Simulation summary

Crystal; Space group; Functional; B0 [GPa]
GaCaSi; P-6m2, hexagonal; DFT-r2SCAN; 64